Calculated properties

According to HSE06 on r2SCAN geometries, an O atom (bonded to 1 In, 1 Ga and 2 Zn; 3.46 Å from the defect) at an O vacancy holding one H (charge -1; as H on metal; the missing O was bonded to 1 In, 1 Ga and 1 Zn; nearest metals Zn at 1.5 Å, Ga at 1.9 Å, In at 2.2 Å, Zn at 2.7 Å and In at 3.1 Å) in low-density amorphous structure of InGaZnO$_{4}$ at 5.24 grams per cubic centimetre (remark: such values missed their lab check; a learned potential made the glass; metals trap two of the electrons, and in HSE06 such forms are almost never as stable as charge +1) has a quadrupole coupling C_Q of ¹⁷O of 3.00 MHz.